Within rev-vdW-DF2, the band of the symmetric C-H stretch of CH3 bonded to Si (2 modes per cell) at the reacting site after the step O-H* + SiMe3(OEt) → O-SiMe2(OEt)* + CH4 on OH-terminated amorphous SiO₂ (4.1 OH nm⁻²) (cell area 1.5 nm²) (remark: one small patch, and a learned potential made the glass; the product may have lower forms) is found to have an average length of the bonds undergoing the stretching vibration of 1.102 Å.
Within rev-vdW-DF2, the band of the Si-H stretch of SiH3 bonded to Si (one mode per cell) at the reacting site after the step Si2H6(g) → Si2H5* + H* (at two neighbouring top atoms (bare Si and bare Si)) on Si(111) surface with all other sites capped by H (cell area 1.2 nm²) (remark: the product may have lower forms) is found to have an average length of the bonds undergoing the stretching vibration of 1.496 Å.
Within GGA-PBEsol, the band of the Hf-O stretch of O bonded to Hf and Mo (mixed with the antisymmetric Hf-N stretch of NH bonded to two Hf and Mo; the higher in wavenumber of 2 such; one mode per cell) at the reacting site after the step N-H* + MoO2Cl2 → N-MoO2Cl* + HCl on monoclinic HfO₂(001) after amination, bearing bridging NH₂ at 3.8 nm⁻² and bridging OH at 3.8 nm⁻² (cell area 1.1 nm²) (remark: the product may have lower forms) is found to have an average length of the bonds undergoing the stretching vibration of 2.196 Å.
The band of the O-H stretch of OH bonded to two Zn (one mode per cell) at the reacting site before the step O-H* + SiH3(NiPr2) → O-SiH3* + HNiPr2 on amorphous InGaZnO4 with 6.9 OH per nm² (1.2 nm² cell) was studied in r2SCAN+rVV10 (remark: one small patch, and a learned potential made the glass), where its average length of the bonds undergoing the stretching vibration equals 0.965 Å and its Cartesian IFC between the bonded atoms in the bond direction equals 48.8 eV/Å².